Computed values

* otherwise bare Si(001)-(2×1), reaction GeH3* → GeH2* + H* (decomposition of an adsorbed fragment; the group's H moves to a surface Si atom that is bonded to its site, and its Ge atom bonds to a surface Si atom that is bonded to its site) at neighbouring atoms of two dimers in one row (Si-GeH3 and Si-H), surface cell area 2.36 nm²: RPBE//r2SCAN+rVV10 (remark: r2SCAN+rVV10 missed its lab check on barriers; a state with two lone dangling bonds may have a lower, spin-polarized form; the path was followed in a higher electronic state) activation energy 0.40 eV, activation energy of the reverse reaction 0.48 eV
* Ge monolayer on Si(001)-(2×1), bare except at the reaction site, reaction GeH2* → Ge* + H2(g) (elimination from an adsorbed fragment; the group's H leaves with one of its own H atoms) bridging the two atoms of one dimer (Ge and Ge), surface cell area 2.36 nm²: HSE06-D3(BJ)//r2SCAN+rVV10 (remark: not checked against measurements; the surface rearranged as it relaxed) activation energy 1.09 eV, reverse barrier from the adsorbed products 0.52 eV